Calculated properties

## NaBa2Nb4O12 [P4/mmm]
r2SCAN results
modulus of rigidity (G): 113 GPa
Young's modulus of elasticity: 284 GPa

## Ca6Ta7N14 [R-3]
r2SCAN results
modulus of rigidity (G): 141 GPa
Young's modulus of elasticity: 344 GPa